{"formula": "reaction Ru(C6H6)(tmm)* → Ru(cyclo[CCHCHCHCHCH])(tmm)* + H* on Ru(0001) precovered with 10.1 H per nm²", "case": "1.59 nm² cell, tmm: trimethylenemethane", "xc": "harmonic transition-state theory on optB88-vdW//rev-vdW-DF2", "remark": "the same calculation in rev-vdW-DF2 missed its lab check on clean surfaces' barriers; the barrier may be too high, as the path starts above the reactants' lowest state; the search may have missed a lower arrangement of the layer; any barrier to entering the layer is left out; may be too fast, as any rise to the separated fragments isn't counted", "log10 of the reaction probability per collision from the gas (300 °C, if the layer doesn't block it)": 0.0}
{"formula": "the reaction MoO2I2* → MoO2I* + I* on Mo(321) precovered with 7.2 CO per nm²", "case": "1.11 nm² cell", "xc": "harmonic transition-state theory on r²SCAN+rVV10//rev-vdW-DF2", "remark": "the same calculation in rev-vdW-DF2 missed its lab check on clean surfaces' barriers; the saddle has no imaginary mode on a rigid slab; the surface itself rearranges; the layer rearranges into a higher form than its reference, and a lower one may exist; may be too fast, as any rise to the separated fragments isn't counted", "log10 of the reaction probability per collision from the gas (300 °C, if the layer doesn't block it)": 0.0}